DFT results

Within HISS, C on Si's site near the interface of SiO2 on the polar faces of 4H-SiC (0.8 Å into the 4H-SiC from interface 1, the Si face, (0001), of 4H-SiC against SiO2) (remark: one site in one model; includes a wider rearrangement of the stack; the same calculation in HSE06 missed its lab check) is found to have a transition level above valence band of 4H-SiC (+2/0) of 0.85 eV.